First-principles data

Compound, Space group, System, Method, Remark, Result, expt.
Au4Ga, I-42m, -, DFT (r2SCAN), -, N(E) within ~0.2 eV of EF 0.355 states/eV per atom, -
Ag1 Ba2 Pt3 Sn4, "P-4m2, #115", -, hybrid DFT (HSE06), -, volume 24.6 Å3/atom, -
As2 In3 Na1 Se2, "P-4m2, #115", fixed CuIn3As2Se2 cell, SG4, -, effective mass of electrons 0.07 mₑ, -
Hf3 Se8 Ti1, "R-3m, #166", -, rev-vdW-DF2, -, ΔEf -1.28 eV/atom, -
Ge1 Pt1 Ti1, "P4/nmm, #129", -, LDA (VWN), -, computed band gap 0.00 eV, -
Ag4 Hf1 Sc3, "I4/mmm, #139", "I4/mmm ordering, 42% unlike pairs", hybrid DFT (HSE06), -, N(E) within ~0.4 eV of EF 0.655 states/eV per atom, -
Ba3SrTi4O10, I4/mmm, -, MACE-MPA-0 (machine-learned potential), without LO-TO splitting, highest Γ-point phonon frequency 552 cm^-1, -
HfCrIr2, P2/m, -, PBEsol+DMFT, -, largest paramagnetic-state d-shell local moment at long times 0.587 μB; maximum short-time (τ = 0) d-shell moment 2.095 μB; quasiparticle mass enhancement factor m*/mb 1.387, -
Bi1 La4 Mg4 O2 Sb3, "Amm2, #38", -, MACE-MPA-0 (machine-learned potential), -, volume 24.1 Å3/atom, -
Hg2 Se1 Te1, "P-4m2, #115", -, DFT-PBEsol, -, computed band gap 0.00 eV, -
Cl6 Fe1 Mg1, "R-3, #148", -, BLYP, "doubtful: the average over energy may be far from the value at the Fermi level itself, and can even change the other way", N(E) within ~0.2 eV of EF 0.663 states/eV per atom; spin polarization near the Fermi level 89.16 %, -
Cr7 Ge1, "Pm-3, #200", -, MACE-MPA-0 (machine-learned potential), -, ΔEf -0.01 eV/atom, -
Al1 Ga2 Ni1 Pd2 Ti3, "Amm2, #38", -, SevenNet-0 (machine-learned potential), doubtful: it relaxed to a cell whose proportions differ from the given one's by over 8%, volume 15.0 Å3/atom, -
Ga2 Mg1 Mn1 Ru4, "P4/mmm, #123", -, DFT (LDA), -, volume 13.1 Å3/atom, -
15R-ZnS, R3m, -0.75% uniaxial strain along [0001], DFT (r2SCAN), -, effective mass of electrons 0.20 mₑ, unstrained ZnS (phase not stated): electron mass 0.28 m_e (at Γ)
zinc molybdate, "I41/a, #88", -, LAK, doubtful: it includes the strain energy of another functional's geometry, ΔEf -2.06 eV/atom, ZnMoO4 (P-1): formation enthalpy -1.9687 eV/atom